rev-vdW-DF2 run on Ti2Ir (space group I4/mmm) finished: compression modulus = 189 GPa